Calculated properties

a-SiO2 slab with 4.1 surface OH per nm², bis(ethylcyclopentadienyl)ruthenium adsorbed on a full inhibitor layer of acetic acid (bound by AcOH + OH* → C2H3O2* + H2O; 3.4 per nm²), less one molecule per cell,, lateral cell area: 1.45 nm² | transition-state theory on r2SCAN+rVV10 (remark: not checked against measurements; one patch of a glass that a learned potential made; the slab has a lower form; with estimated vibrations) | Arrhenius parameter E_a of molecular desorption at 250 °C: 0.64 eV | log10 of the prefactor of molecular desorption in s⁻¹ at 250 °C: 18.2 | decadic logarithm of the molecular desorption rate constant in s⁻¹ at 150 °C: 10.6 | decadic logarithm of the molecular desorption rate constant in s⁻¹ at 250 °C: 12.0 | decadic logarithm of the molecular desorption rate constant in s⁻¹ at 350 °C: 13.0